In-Ga-O in the amorphous phase (In:Ga at. ratio 3:1), O atom (neighbours Ga at 1.82 Å (which has 4 O), In at 2.08 Å (5 O), In at 2.13 Å (5 O); 2.39 Å from the defect) at an O vacancy (charge +2; the missing O was bonded to 4 In; nearest metals In at 2.4 Å, In at 2.5 Å, In at 2.6 Å, In at 3.1 Å and In at 3.2 Å), broadening = 1 eV, energy calibrated to expt. ZnO peak by r2SCAN with a full core hole (remark: not checked against measurements; a learned potential made the glass; includes a lasting rearrangement of the glass) -> peak cross-section of the O K-edge absorption (1st of 3 peaks) 1.05 Mb, peak cross-section of the O K-edge absorption (2nd of 3 peaks) 0.59 Mb, peak cross-section of the O K-edge absorption (3rd of 3 peaks) 0.54 Mb
ZnGaInO4 (P2/m), oxygen vacancy neighboring a hafnium substitutional on indium (V_O–Hf_In), ordered cation arrangement, In site coordinated by 6 O (mean bond 2.19 Å), O site coordinated by 1 Ga + 3 In (mean bond 2.15 Å), magnetization 1 μB in the +2 charge state and 0 μB in the +1 charge state, metastable geometry in the +1 charge state by r2SCAN (remark: one charge is never the lowest (negative U); the pair isn't bound at some charges) -> mass-weighted displacement ΔQ between the charge states (+2/+1) 4.19 amu^½ Å, largest displacement of an atom between the charge states (+2/+1) 0.23 Å
SiI2 adsorbed on Si-terminated IrSi(011) (axes b < a < c) by optB88-vdW//rev-vdW-DF2 (remark: the same calculation in rev-vdW-DF2 missed its lab check on binding energies) -> harmonic free energy of adsorption at 10 Pa (200 °C) -1.87 eV, harmonic free energy of adsorption at 10 Pa (300 °C) -1.59 eV, harmonic free energy of adsorption at 10 Pa (400 °C) -1.32 eV
(100) 180° domain wall in orthorhombic Pca21 ZrO2, tetragonal distortion pattern preserved, polar layers offset by half a unit cell, strain perpendicular to the polar axis of 0% along a and -1.5% along b by r2SCAN+rVV10 (remark: not checked against measurements) -> calculated band gap (of a single domain, on the supercell's k-mesh) 4.4 eV, calculated band gap (with the walls, on the supercell's k-mesh) 4.4 eV, valence band edge relative to a single domain's 0.02 eV, conduction band edge relative to a single domain's 0.05 eV
Ru(dmpd)2 adsorbed on Ru(0001) precovered with 7.5 O per nm², 1.59 nm² cell, dmpd: 2,4-dimethylpentadienyl by optB88-vdW//rev-vdW-DF2 (remark: the same calculation in rev-vdW-DF2 missed its lab check on clean surfaces) -> adsorption energy (negative if bound) -1.32 eV, change in adsorption energy from the clean surface (positive if weaker) -0.21 eV
amorphous Si3N4 with 4.3 NH2 and 4.3 NH per nm², etch step (*N)2SiF2 + HF(g) + HF(g) → (*N)SiF3 + *NH + HF(g) (HF breaking the Si-N back bond, with a second HF as the proton's relay; once the site has reacted with 1 HF), at the Si that starts bonded to F at 1.59, F at 1.61, N at 1.73 and N at 1.75 Å, whose 1.73 Å bond breaks, 1.16 nm² cell by r2SCAN+rVV10 (remark: its edge-sharing tetrahedra may be unusually reactive; one patch of a glass that a learned potential made; one site of one small amorphous model; the surface is metastable, as it has a lower form) -> highest occupied level of the slab (after the step, with any gaseous product gone, relative to vacuum) -4.93 eV, lowest unoccupied level of the slab (after the step, with any gaseous product gone, relative to vacuum) -0.89 eV, change in the cell's outward dipole (after the step, with any gaseous product gone, from the surface before the step) -0.01 e Å
reaction MoCp(CO)2(NO)(g) + 4/9 (CH3)2NNH2(g) → Mo(s) + 5/6 CpH(g) + 4/9 CH3NCH2(g) + 3/2 CO2(g) + 4/3 HCN(g) + 1/18 N2(g) by ωB97M(2) with measured sublimation enthalpies (remark: the same calculation in ωB97M-V missed its lab check) -> reaction enthalpy at 298 K -0.49 eV
an adlayer of NH2 on Si-terminated hexagonal MoSi2(10-11), 1.07 nm² cell by rev-vdW-DF2 (remark: the surface itself rearranges; lies above a mixture of thinner and denser layers in rev-vdW-DF2) -> work function (5.6 per nm²) 2.71 eV, mean Bader charge per adsorbate (5.6 per nm²) -0.76 e
clean (111) facet of Cu, reaction Ru(tmm)(CO)3 → Ru(tmm)(CO)2* + CO* (Ru(tmm)(CO)3 = tricarbonyl(trimethylenemethane)ruthenium) at a full inhibitor layer of pyridine (bound by pyridine → C5H4N* + ½ H2; 4.7 per nm²), in-plane cell area 1.48 nm² by r2SCAN+rVV10 (remark: a surface atom is drawn up, over an unknown barrier; an unconfirmed saddle) -> Bader charge of the reacting Cu atom at the transition state 0.36 e, Bader charge of the reacting Ru atom at the transition state 0.82 e, Bader charge of the reacting C atom at the transition state 0.87 e
HCHO(a) → HCO(a) + H(a) on the Rh(211) facet by rev-vdW-DF2 -> C-H distance in the transition state (breaking bond) 1.52 Å, magnitude of the transition state's imaginary frequency (rigid slab) 631 cm-1, net Bader charge on the adsorbate in the transition state -0.26 e, zero-point correction to the forward barrier -0.11 eV
2H-MoTe2, interstitial zinc atom (Zn_i) by r2SCAN+rVV10 -> Bader charge of the Zn atom (defect charge +2) 0.63 e, Bader charge of the Zn atom (defect charge +1) 0.50 e, Bader charge of the Zn atom (defect charge 0) 0.37 e
a-SiO2 with F at an areal density of 4.1 × 10¹⁴ cm⁻², etch step (*O)SiF3 + CF2(g) → SiF3-CF2-*O (CF2 inserting into the Si-O back bond; once the site has reacted with 1 HF), at a site with one Si that starts bonded to F at 1.56, F at 1.57, F at 1.57 and O at 1.61 Å, whose 1.61 Å bond breaks, 1.45 nm² cell by transition-state theory on HSE06-D3(BJ)//r2SCAN+rVV10 (remark: r2SCAN+rVV10 missed its lab check on barriers; one patch of a glass that a learned potential made; one site of one small amorphous model; the surface is metastable, as it has a lower form) -> log10 of the rate of crossing the barrier in s⁻¹ (from the gas at 1 Torr, per free site, 25 °C) -8.7, log10 of the rate of crossing the barrier in s⁻¹ (from the gas at 1 Torr, per free site, 250 °C) -4.9, log10 of the rate of crossing the barrier in s⁻¹ (from the gas at 1 Torr, per free site, 600 °C) -2.8, log10 of the rate constant of crossing the barrier in s⁻¹ (from the adsorbed state, 25 °C) -1.1, log10 of the rate constant of crossing the barrier in s⁻¹ (from the adsorbed state, 250 °C) 3.5
gaseous YH(NHMe)2, name: hydridobis(methylamido)yttrium by ωB97X-D3(BJ) -> zero-point energy 3.020 eV
LaF3(0001), reaction La(C2H5)2* + F* + C2H6(g) → La(C2H5)3* + HF(g) at a top La atom (originally bonded to 9 F), 1.33 nm² cell by RPBE//r2SCAN+rVV10 (remark: not checked against measurements; a state may be metastable) -> reaction energy of the ligand's uptake 4.23 eV
gas-phase dissociative ionization e⁻ + HfCl(NMe2)3 → HfCl(NMe2)2 + NMe2⁺ + 2 e⁻ by PBE0-D3(BJ)//ωB97X-D3(BJ) (remark: not checked against measurements; a ground state's spin is unsure; the ion is taken intact, though it has a lower isomer) -> thermochemical threshold energy at 0 K 12.73 eV
single Sb atom on free-standing monolayer 1H-WS2 with one S of the top layer substituted by O, adsorbed state reached from the upper face, periodic substrate layer of 81 atoms by HSE06+rVV10 on r2SCAN+rVV10 geometries -> highest filled level relative to the vacuum (on the atom's side) -5.76 eV, lowest empty level relative to the vacuum (on the atom's side) -3.90 eV
amorphous In-Ga-Zn oxide (In:Ga:Zn = 1:2:1), O atom (bonded to 1 In, 1 Ga and 1 Zn; 2.80 Å from the defect) at an O vacancy holding one H (charge +1; as H on metal; the missing O was bonded to 1 In, 2 Ga and 1 Zn; nearest metals Ga at 1.8 Å, Ga at 2.1 Å, In at 2.2 Å, Zn at 2.4 Å and Zn at 3.6 Å) by HSE06 on r2SCAN geometries (remark: such values missed their lab check; a learned potential made the glass) -> quadrupole coupling C_Q of ¹⁷O 5.02 MHz
CH2FCF2⁺ formation from gas-phase CH2FCHF2 (e⁻ + CH2FCHF2 → CH2FCF2⁺ + H + 2e⁻), parent molecule: 1,1,2-trifluoroethane by ωB97M-V//ωB97X-D3(BJ) -> thermochemical threshold energy at 0 K 12.48 eV
gaseous MoCp(allyl)(CO)⁺, doublet, cation of: (allyl)(carbonyl)(cyclopentadienyl)molybdenum by ωB97X-D3(BJ) -> zero-point energy 4.509 eV
amorphous Al2O3 surface bearing 7.2 OH groups per nm², reaction O-H* + MoCl5 → O-MoCl4* + HCl at a full inhibitor layer of ethanethiol (bound by EtSH + OH* → C2H5S* + H2O; 4.5 per nm²), in-plane cell area 1.11 nm² by r2SCAN+rVV10 (remark: not checked against measurements; an unconfirmed saddle; one patch of a glass that a learned potential made; the slab has a lower form) -> transition-state energy (relative to the separated reactants) 0.91 eV, activation barrier (from the adsorbed state) 2.11 eV, shift of the transition-state energy by the inhibitor (inhibited less uninhibited surface, each at its best site) 2.23 eV
MgCp2 adsorbed on bare rutile SnO2(110), adsorbed without dissociation, 0.78/nm² by r2SCAN+rVV10 (remark: partly dissociated, with a bond stretched by over 18%) -> net Bader charge on the adsorbate 0.77 e, vacuum level shift on adsorption -1.67 eV
fluorite-type NbH2 (Fm-3m) by rev-vdW-DF2 (remark: not checked against measurements) -> harmonic enthalpy of formation at 298 K (from solid Nb and H2 gas at 1 bar) -0.216 eV/atom
gaseous SiH3, name: silyl radical by ωB97M-V//ωB97X-D3(BJ) (remark: not checked against measurements) -> vertical ionization energy 8.72 eV, vertical electron affinity 0.95 eV, anion vertical detachment energy 1.90 eV
InP (F-43m), (111) coherent twin boundary, rotational twin, p-type, carrier concentration 10×10^20 cm^-3 by r2SCAN (remark: not checked against measurements) -> fault energy 9.8 mJ/m²
Ga-Zn-O in the amorphous phase (Ga:Zn at. ratio 1:5), O atom (of a hydroxyl; neighbours Zn at 2.05 Å (which has 4 O), Zn at 2.06 Å (3 O), Zn at 2.22 Å (4 O); H at 0.975 Å; 0.98 Å from the defect) at an O vacancy holding two H (charge +2; as one H on metal and a hydroxyl; the missing O was bonded to 4 Zn; nearest metals Zn at 2.1 Å, Zn at 2.2 Å, Zn at 2.3 Å, Zn at 2.8 Å and Zn at 3.7 Å) by r2SCAN (remark: not checked against measurements; a learned potential made the glass; without the cell's charged background, about 0.2 eV higher per unit of positive charge; with the core hole its sign may differ) -> initial-state O 1s binding-energy shift (relative to its element's mean in the defect-free film) 0.93 eV, initial-state O 1s binding-energy shift (relative to the same atom without the defect) 1.29 eV
the gas-phase reaction SnH2Br2 → SnH2Br + Br by a collision-limit estimate on ωB97M(2)//PBE0-D3(BJ) (remark: not checked against measurements) -> log10 of an upper bound on the high-pressure rate constant in s⁻¹ (200 °C) -19.2, log10 of an upper bound on the high-pressure rate constant in s⁻¹ (300 °C) -12.9, log10 of an upper bound on the high-pressure rate constant in s⁻¹ (400 °C) -8.5
monoclinic HfO2(010) between TiN(001) electrodes with 7.5 more O per nm², O atom (bonded to 2 Ti at 1.73 to 2.19 Å and 1 Hf at 2.10 Å; 3.0 Å from the defect's centre; 2.1 Å into the monoclinic HfO2(010) from the electrode's outer plane) at Al on Hf's site (3.4 Å into the monoclinic HfO2(010) from the electrode's outer plane) in a stack by r2SCAN ΔSCF (remark: atoms' shifts narrowly missed their lab check; one small model of the interface; the shift's zero is unsure by a few tenths of an eV) -> core-level O 1s binding-energy shift (relative to the mean line 3 to 5.5 Å from the metal in the monoclinic HfO2(010) without the defect) -0.85 eV
gas-phase dissociative electron attachment e⁻ + Mo(NtBu)Br → Mo(NtBu)⁻ + Br by ωB97M-V//ωB97X-D3(BJ) (remark: not checked against measurements) -> thermochemical threshold energy at 0 K 3.52 eV
gaseous SH(NMe2)⁻, doublet, in loosely held pieces, anion of: (dimethylamido)hydridosulfur by ωB97X-D3(BJ) -> Hirshfeld charge on the S atom -0.77 e, Hirshfeld spin population on the S atom 0.02
bare (101)-oriented anatase TiO2 substrate, ordered monolayer of the alcohol C8H18O (R-OH → RO* + H*, R = octyl, H* on a surface anion), 3.45 molecules/nm², 2 per cell by r2SCAN+rVV10 on rev-vdW-DF2 geometries (remark: this kind of calculation missed its lab check; such changes were mostly too negative; protons moved, so the layer isn't quite the equation's product) -> change in work function on coating (the step in the vacuum level, with no band bending) -1.44 eV
removal of GeH3 from gaseous Zn(GeH3)Cl to leave ZnCl by ωB97M-V//ωB97X-D3(BJ) (remark: not checked against measurements) -> bond dissociation energy at 0 K 2.97 eV
C (Fd-3m), Br migration by the interstitial mechanism, path: the lowest for long-range travel, charge -1 by PBEsol (remark: depends on the cell's size; the same calculation in r2SCAN missed its lab check) -> lowest principal value of the saddle's elastic dipole less the ground state's orientation average (positive if it expands the crystal) -38.9 eV, middle principal value of the saddle's elastic dipole less the ground state's orientation average (positive if it expands the crystal) 0.6 eV, highest principal value of the saddle's elastic dipole less the ground state's orientation average (positive if it expands the crystal) 24.3 eV